Computed values

MgSiB2 (P4_2/mmc), (111) facet by r2SCAN meta-GGA → γ_surf 1.15 J/m^2
LaYN2 (Pna2_1), (210) facet by r2SCAN meta-GGA → γ_surf 1.04 J/m^2
CaMgSnTe3 (P3m1), (01-12) surface by r²SCAN+rVV10 → γ_surf 0.38 J/m^2
Zn6PtO8 (C2/m), (100) facet by r2SCAN meta-GGA → γ_surf 0.78 J/m^2
Hf8In4N5 (P-6m2), (0001) facet by r2SCAN meta-GGA → γ_surf 0.94 J/m^2
antifluorite Rh2As, (100) facet by r2SCAN meta-GGA → γ_surf 1.77 J/m^2
Mg4CdV3F16 (Imm2), (110) surface by r²SCAN+U → γ_surf 0.81 J/m^2
β-tin monosulfide (Cmcm), (010) facet by r²SCAN+rVV10 → γ_surf 0.26 J/m^2
BaLaAlHfO6 (F-43m), (311) surface by r2SCAN meta-GGA (remark: perhaps lowered by a distortion) → γ_surf 2.01 J/m^2
ZrWMo (Imma), (211) facet by r2SCAN meta-GGA → γ_surf 2.91 J/m^2
C15 TaCr2, (111) facet, no spin by r2SCAN meta-GGA → γ_surf 3.71 J/m^2
Cs2Au (P-3m1), (10-13) facet by r²SCAN+rVV10 (remark: perhaps lowered by a distortion) → γ_surf 0.17 J/m^2